r²SCAN run on V4PdS8 (vanadium palladium sulfide) (space group I-4m2), neutral vacancy on the S sublattice (v_{S}) (3-fold site), 26-atom host supercell, chemical potentials taken from the elemental phases (remark: doubtful: the cell, or its vacuum, may be too small for this result) finished: defect formation enthalpy ΔH_f = 1.30 eV
r²SCAN run on CdHg4Zn3S8 (space group P3m1), neutral Hg vacancy (site 2 of 4), 48-atom cell, from the pure elements finished: defect formation enthalpy ΔH_f = 2.33 eV